First-principles data

amorphous SiO<sub>2</sub> surface model (OH coverage = 4.1 nm⁻²), band of the twist of CH2 bonded to C and N (2 modes per cell) at the reacting site after the step O-H* + O-Hf(NEtMe)3* → (O)2Hf(NEtMe)2* + HNEtMe (earlier: Hf(NEtMe)4 binds at O-H and loses NEtMe as HNEtMe), 1.5 nm² cell / r2SCAN+rVV10 (remark: not checked against measurements; one small patch, and a learned potential made the glass; the product may have lower forms) / surface-normal component of the infrared intensity per cell: 5.7 km/mol
H/Si(110) (H-capped everywhere but the reacting site), band of the Ge-Si stretch of SiH bonded to two Cl and Ge (mixed with the skeletal bend at SiH bonded to two Cl and Ge; one mode per cell) at the reacting site after the step SiH2Cl2(g) → SiHCl2* + H* (at two bonded surface atoms (bare Ge and bare Ge)), 1.3 nm² cell / rev-vdW-DF2 (remark: not checked against measurements; the product may have lower forms) / surface-normal component of the infrared intensity per cell: 0.1 km/mol